DFT results

crystal	symmetry	case	method	remark	surface formation energy [J/m2]
BiSnIn2Au	No. 156	(11-20) slab, t_film = 4.5 Å	r²SCAN	-	0.40
MoW5V6	No. 71	(001) slab, t_film = 12.9 Å	r²SCAN+SOC	doubtful: it includes the strain energy of another functional's geometry	3.14